* CaNbRh2, (110) film, about 9 Å thick (on the ordered crystal's own axes): v2-sregTM near-Fermi-level density of states (DOS, window half-width ≈ 0.2 eV) 0.811 states/eV per atom
* BaSi2 [C2/m], (010) surface, 8.3 Å film: DFT-r2SCAN near-Fermi-level density of states (DOS, window half-width ≈ 0.2 eV) 0.454 states/eV per atom
* MnW3V4 (110) [P4/mmm], 6.4 Å film: DFT (LDA) near-Fermi-level density of states (DOS, window half-width ≈ 0.2 eV) 1.199 states/eV per atom
* AuRhMg2 (110) [P4/mmm], 11.4 Å film: WC near-Fermi-level density of states (DOS, window half-width ≈ 0.2 eV) 0.344 states/eV per atom
* Zn2Cu4Ca, thin film exposing the (101) face, about 8 Å thick (on the ordered crystal's own axes): DFT (LDA) near-Fermi-level density of states (DOS, window half-width ≈ 0.2 eV) 0.432 states/eV per atom
* GaZn4Au (110) [P4/mmm], 4.8 Å film: mTASK (remark: doubtful) near-Fermi-level density of states (DOS, window half-width ≈ 0.2 eV) 0.343 states/eV per atom
* In3CuRh2La3 (10-10) [P-62m], 19.5 Å film: DFT-PBEsol near-Fermi-level density of states (DOS, window half-width ≈ 0.2 eV) 0.647 states/eV per atom
* MoW5 [C2/m]: vdW-DF2 near-Fermi-level density of states (DOS, window half-width ≈ 0.2 eV) 0.505 states/eV per atom
* Ti2HfSi2 (100) [P4/mbm], 6.9 Å film: DFT-PBEsol near-Fermi-level density of states (DOS, window half-width ≈ 0.2 eV) 1.120 states/eV per atom
* Cu5Pd2Rh (100) [I4/mmm], 7.6 Å film: DFT-HSE06 (remark: doubtful) near-Fermi-level density of states (DOS, window half-width ≈ 0.2 eV) 0.341 states/eV per atom
* Al3NiSc3Si2, thin film exposing the (10-10) face, about 11 Å thick (on the ordered crystal's own axes): DFT-PBEsol near-Fermi-level density of states (DOS, window half-width ≈ 0.2 eV) 0.364 states/eV per atom
* Mo4Ta3 (0001) [R-3m], 13.0 Å film: r²SCAN+SOC near-Fermi-level density of states (DOS, window half-width ≈ 0.2 eV) 0.720 states/eV per atom
* CaGa2Al2 [P4/nmm]: r²SCAN+rVV10 near-Fermi-level density of states (DOS, window half-width ≈ 0.2 eV) 0.197 states/eV per atom
* Nb2ZrC3 [Immm]: v2-sregTM near-Fermi-level density of states (DOS, window half-width ≈ 0.2 eV) 0.320 states/eV per atom
* AlCoIrHf (110) [F-43m], 4.3 Å film: DFT (LDA) near-Fermi-level density of states (DOS, window half-width ≈ 0.2 eV) 0.550 states/eV per atom, maximum spin magnetic moment on a single atom 0.000 μB
* Ni3Pd2Co2 (11-20) [R3m], 6.4 Å film: DFT-PBEsol near-Fermi-level density of states (DOS, window half-width ≈ 0.2 eV) 1.402 states/eV per atom, spin polarisation near the Fermi level -69.74 %, maximum spin magnetic moment on a single atom 2.020 μB
* Pd2Nb5 (100) [I4/mmm], 8.2 Å film: DFT-PBEsol near-Fermi-level density of states (DOS, window half-width ≈ 0.2 eV) 1.044 states/eV per atom
* BiCa (10-10) [P6_3/mmc], 8.4 Å film: SG4 (remark: doubtful) near-Fermi-level density of states (DOS, window half-width ≈ 0.2 eV) 0.349 states/eV per atom
* BaCu4P2 [R-3m], (10-11) surface, 6.9 Å film: SG4 (remark: doubtful: the cells may differ in a second way, such as a distortion that only some of them made, so their differences needn't come from the stated change) near-Fermi-level density of states (DOS, window half-width ≈ 0.2 eV) 0.219 states/eV per atom
* Ga4Ag2Sc3 (001) [C2/m], 21.8 Å film: r²SCAN+rVV10 near-Fermi-level density of states (DOS, window half-width ≈ 0.2 eV) 0.484 states/eV per atom
* Bi2La3Te (001) [Immm], 13.8 Å film: DFT (LDA) near-Fermi-level density of states (DOS, window half-width ≈ 0.2 eV) 0.567 states/eV per atom
* Zr3O2 (10-11) [R-3c], 11.5 Å film: DFT-PBEsol near-Fermi-level density of states (DOS, window half-width ≈ 0.2 eV) 0.543 states/eV per atom
* 211 MAX phase AlHf2C (10-10), 14.0 Å film: TM near-Fermi-level density of states (DOS, window half-width ≈ 0.2 eV) 0.456 states/eV per atom
* ZnAgAu2 (110) [P4/mmm], 4.2 Å film: DFT-HSE06 near-Fermi-level density of states (DOS, window half-width ≈ 0.2 eV) 0.197 states/eV per atom